Simulation summary

Crystal, Space group, Case, Method, Remark, Calculated energy band gap [eV]
Zn3SnSe2Te2, P4/mmm, -, DFT-r2SCAN, -, 0.00
Cd₂TaN₃, C2/m, [100] axis strained uniaxially by +0.8%, DFT-HSE06, -, 2.19
CuAl₈, I4/mmm, (001) plane strained biaxially by -1%, HSEsol, -, 0.00
IrGe₂, Fm3̄m, -, DFT-HSE06, -, 0.00
ordered Sn₀.₅Ge₂.₅Pb, Pmm2, [001] axis strained uniaxially by -0.75%, DFT-HSE06, -, 0.00
Hf₃Si₃N₈, R3, "+4.5% (0001) biaxial strain, out-of-plane dimension fixed", HSE06@PBE, -, 3.73
W3NbS7Se, -, sheet, DFT-r2SCAN, -, 0.00
In₂Al₅Sb₆As, R3m, "-4.5% (0001) biaxial strain, out-of-plane dimension fixed", DFT-PBEsol, doubtful: the gap is so narrow that the bands may be crossed or inverted, 0.02
Sn₂Ta₂O₇, C2/m, (001) plane strained biaxially by +2%, revTPSS, -, 1.85
CuAuBi₂Te₆, Cm, -, DFT-HSE06, -, 0.63
B₄P₃As, P3m1, shear strain of +3.6% between the [112̄0] and [11̄00] directions, DFT-HSE06, -, 1.22
K₂BaIrO₄, I4̄m2, (001) plane strained biaxially by +1%, DFT-HSE06, -, 2.37